Crystal, Symmetry, Case, Method, Net spin moment of the cell [μB], Largest spin moment on one atom [μB]
BaFeF4, Cmc21, "Cu-on-Fe substitution (CuFe), on 1 of 4 sublattice sites", DFT-PBE, 13, 3.488
CaPdBr6, R-3, "Ir-on-Pd substitution (IrPd), on 1 of 4 sublattice sites", DFT (r2SCAN), 1, 0.530